{"compound": "CoSiC4O4F3", "space_group": "Cmce, orthorhombic", "method": "r²SCAN+U+rVV10", "O 2p PDOS per atom integrated over occupied states": 4.3, "centre of gravity of the occupied O 2p states with respect to the top of the valence band [eV]": -5.70, "F 2p PDOS per atom integrated over occupied states": 5.6, "centre of gravity of the occupied F 2p states with respect to the top of the valence band [eV]": -4.93}